Al6As5Sb in P-4m2 (pressure: 1 GPa) was studied in GGA-PBEsol, where its lowest optical phonon at the zone centre (negative if imaginary) equals 52.16 cm⁻¹, its mean lattice thermal conductivity at 300 K equals 32.76 W/(m K), its lattice thermal conductivity across the c axis at 300 K equals 37.42 W/(m K), its lattice thermal conductivity along the c axis at 300 K equals 23.45 W/(m K) and its mean lattice thermal conductivity at 300 K with a single isotope of each element equals 32.96 W/(m K).
Within r2SCAN+rVV10, AgFr2AsCl6 in Fm-3m is found to have a volume of 28.2 Å³ per atom.
Within GGA-PBEsol, Ba4OSe3 in R-3m is found to have a formation energy of -2.11 eV per atom.
SnMn2S4 in Cmmm was studied in DFT-LDA, where its formation energy equals -0.57 eV per atom.
Within WC, Cd3Se2Te in P3m1 (-1.5% biaxial strain parallel to (0001)) is found to have an energy relative to the unstrained cell of 3.136 meV/atom and a mean in-plane stress, positive in tension of -1.168 GPa.
CdSiGeO5 in C2/c was studied in HISS, where its lowest optical phonon at the zone centre (negative if imaginary) equals 33.74 cm⁻¹.
PbTlFCl2 in P21/m was studied in HSE, where its theoretical band gap equals 4.09 eV.
Within HSE, lithium cyanamide in R-3m is found to have a theoretical smallest direct gap of 5.559 eV.
Zn2NiPd3 in P4/mmm was studied in HSE, where its magnetic moment equals 0.16 μB per atom.
Within DFT-LDA, gallium arsenide in P42/mnm ((001) plane strained biaxially by +3.6%, remaining dimensions unchanged) is found to have a lowest optical phonon at the zone centre (negative if imaginary) of 35.55 cm⁻¹.
PbIn2CdCl6 in R3 was studied in PET-MAD-S 1.6 (machine-learned potential), where its bulk modulus equals 21 GPa.
Within GGA-PBEsol, CdAsP in I212121 is found to have a highest zone-centre vibration of the computed cell of 363.9 cm⁻¹ and an energy of mixing from CdAs2 and CdP2 in the I4122 structure of 21.95 meV/atom.